compound; space group; method; average distance between P and its 4 nearest neighbours [Å]; average distance between Sb and its 4 nearest neighbours [Å]
In8SbPAs6; Cm, #8; DFT (r2SCAN); 2.594; 2.776